{"compound": "parallel bilayer of MoSi2N4 sliding from AbBcBbA BcCaCcB to AbBcBbA CaAbAaC stacking", "system": "under a vertical pressure of 4 GPa, sites lettered from the bottom, anions in capitals", "method": "DFT-LDA", "remark": "not checked against measurements", "energy of a shear domain wall (Frenkel-Kontorova model) [eV/nm]": 2.266, "energy of a tensile domain wall (Frenkel-Kontorova model) [eV/nm]": 3.834, "width of a tensile domain wall (Frenkel-Kontorova model) [nm]": 8.28}
{"compound": "bilayer of α-In2Se3-type In2S3 (fourfold side up) on α-In2Se3-type In2S3 (fourfold side down) sliding from AbBcA BaCcB to AbBcA CbAaC stacking", "system": "at +2% biaxial strain, sites lettered from the bottom, anions in capitals", "method": "r2SCAN+rVV10", "remark": "not checked against measurements", "energy of a shear domain wall (Frenkel-Kontorova model) [eV/nm]": 0.760, "energy of a tensile domain wall (Frenkel-Kontorova model) [eV/nm]": 1.381, "width of a tensile domain wall (Frenkel-Kontorova model) [nm]": 5.74}